Calculated properties

- Ag3SbSe4 (I-42m): HSE06 + SOC undoped Seebeck coefficient (a, 300 K) -589 μV/K, undoped Seebeck coefficient (a, 600 K) -277 μV/K, undoped Seebeck coefficient (a, 900 K) -174 μV/K, undoped Seebeck coefficient (c, 300 K) -572 μV/K, undoped Seebeck coefficient (c, 600 K) -270 μV/K, undoped Seebeck coefficient (c, 900 K) -165 μV/K
- InGa5As4 (R3m): r2SCAN + SOC (remark: The undoped crystal's own electrons and holes change the coefficient by 10 μV/K or more up to 10²⁰ per cm³ at 300 K, up to 10²⁰ at 600 K and up to 10²⁰ at 900 K, and the second set's often at heavier doping and lower temperature too. Those values, of which some even have their sign reversed, hang on the overlap, and on giving electrons and holes the same relaxation time. r2SCAN can close a real gap. HSE06 gives these bands no gap) undoped Seebeck coefficient (600 K) -6 μV/K
- WMo3Se4S4 (P3m1): HSE06 + SOC undoped Seebeck coefficient (c, 600 K) 985 μV/K, undoped Seebeck coefficient (c, 900 K) 720 μV/K
- BiScS3 (P21/m): HSE06 + SOC undoped Seebeck coefficient (600 K) 66 μV/K
- RbC8 (Fddd): r2SCAN + SOC (remark: The undoped crystal's own electrons and holes change the coefficient by 10 μV/K or more up to 10²¹ per cm³ at 300 K, up to 10²¹ at 600 K and up to 10²¹ at 900 K, and the second set's often at heavier doping and lower temperature too. Those values, of which some even have their sign reversed, hang on the overlap, and on giving electrons and holes the same relaxation time. r2SCAN can close a real gap. HSE06 gives these bands no gap) undoped Seebeck coefficient (300 K) -7 μV/K
- TaPtS5 (Cmcm): HSE06 + SOC undoped Seebeck coefficient (a, 600 K) -4 μV/K
- Ba3SiO (Imma): HSE06 + SOC undoped Seebeck coefficient (a, 300 K) -46 μV/K, undoped Seebeck coefficient (a, 600 K) -50 μV/K, undoped Seebeck coefficient (a, 900 K) -60 μV/K, undoped Seebeck coefficient (b, 300 K) -465 μV/K, undoped Seebeck coefficient (b, 600 K) -162 μV/K, undoped Seebeck coefficient (b, 900 K) -62 μV/K
- Ca4SiN4 (P21/c): r2SCAN + SOC (remark: The holes are so heavy that they may hop rather than move in bands, which the calculation assumes) undoped Seebeck coefficient (900 K) -950 μV/K
- Ag8Te3Se (P1): r2SCAN + SOC (remark: The undoped crystal's own electrons and holes change the coefficient by 10 μV/K or more up to 10¹⁹ per cm³ at 600 K and up to 10²⁰ at 900 K, and the second set's often at heavier doping and lower temperature too. Those values, of which some even have their sign reversed, hang on the gap, and on giving electrons and holes the same relaxation time. r2SCAN usually makes a gap too narrow. HSE06 gives these bands a gap of 0.56 eV) undoped Seebeck coefficient (third, 300 K) -26 μV/K
- ZrSe2 (P63mc): r2SCAN + SOC (remark: The undoped crystal's own electrons and holes change the coefficient by 10 μV/K or more up to 10¹⁸ per cm³ at 600 K and up to 10¹⁹ at 900 K, and the second set's often at heavier doping and lower temperature too. Those values hang on the gap, and on giving electrons and holes the same relaxation time. r2SCAN usually makes a gap too narrow. HSE06 gives these bands a gap of 0.92 eV) undoped Seebeck coefficient (a, 300 K) -27 μV/K, undoped Seebeck coefficient (c, 300 K) 1144 μV/K
- Sr3Al2Ge2 (Immm): r2SCAN + SOC (remark: The undoped crystal's own electrons and holes change the coefficient by 10 μV/K or more up to 10²¹ per cm³ at 300 K, up to 10²¹ at 600 K and up to 10²¹ at 900 K, and the second set's often at heavier doping and lower temperature too. Those values, of which some even have their sign reversed, hang on the overlap, and on giving electrons and holes the same relaxation time. r2SCAN can close a real gap. HSE06 gives these bands no gap) undoped Seebeck coefficient (c, 300 K) -8 μV/K
- Ag3VSe3S (R3m): HSE06 + SOC (remark: The electrons are so heavy that they may hop rather than move in bands, which the calculation assumes) undoped Seebeck coefficient (a, 900 K) 765 μV/K, undoped Seebeck coefficient (c, 900 K) 777 μV/K